First-principles data

Q: What does HSE06 give for C₂₀H₁₂B₂Br₂ (P2₁/c)?
A: The calculated direct gap Eg^dir is 2.81 eV and the calculated band gap with SOC is 2.58 eV.

Task: estimate the HSE06 result for Cs₂LiIrF₆ (Fm-3m).
Answer: calculated direct gap Eg^dir 4.41 eV, calculated band gap with SOC 4.12 eV and calculated lowest direct bandgap including spin-orbit interaction 4.12 eV

Q: What does HSE06 give for C₂₄H₂₄O₂S₆ (P-1)?
A: The calculated direct gap Eg^dir is 0.84 eV and the calculated band gap with SOC is 0.82 eV.

Task: estimate the HSE06 result for K₂PmYS₄ (P2/m) (remark: 4f levels left out).
Answer: calculated direct gap Eg^dir 3.18 eV

Task: estimate the HSE06 result for Zn₄P₆ON₁₂ (I-43m).
Answer: calculated direct gap Eg^dir 4.70 eV and calculated band gap with SOC 4.64 eV

Task: estimate the HSE06 result for C₁₅H₁₁BrN₂O (P-1).
Answer: calculated direct gap Eg^dir 3.79 eV and calculated band gap with SOC 3.73 eV

Q: What does HSE06 give for Cs₂NpBr₅Cl (I4mm)?
A: The calculated direct gap Eg^dir is 3.33 eV.

Task: estimate the HSE06 result for NpFe4P12 (Im-3).
Answer: calculated direct gap Eg^dir 0.78 eV

Task: estimate the HSE06 result for C40H16Br2N8O2 (C2).
Answer: calculated direct gap Eg^dir 1.60 eV and calculated band gap with SOC 1.60 eV

Q: What does HSE06 give for Ba₂TbAg₅S₆ (C2/m) (remark: 4f levels left out)?
A: The calculated direct gap Eg^dir is 2.41 eV.

Q: What does HSE06 give for TlTi5Se8 (C2/m)?
A: The calculated direct gap Eg^dir is 0.61 eV.

Q: What does r2SCAN+U give for K₂CoSi₃O₈ (P1)?
A: The calculated direct gap Eg^dir is 3.71 eV.

Task: estimate the HSE06 result for C₂₂H₁₆N₂O₁₂ (P-1).
Answer: calculated direct gap Eg^dir 4.30 eV and calculated band gap with SOC 4.25 eV

Q: What does HSE06 give for NaAl(PO4)F (C2/c)?
A: The calculated direct gap Eg^dir is 7.75 eV and the calculated band gap with SOC is 7.75 eV.

Task: estimate the HSE06 result for CsTlCeCl6 (P-31c).
Answer: calculated direct gap Eg^dir 2.63 eV, calculated band gap with SOC 2.49 eV and calculated lowest direct bandgap including spin-orbit interaction 2.49 eV

Task: estimate the r2SCAN+rVV10 result for C₁₁H₁₄N₂O₇S (P2₁).
Answer: calculated direct gap Eg^dir 4.01 eV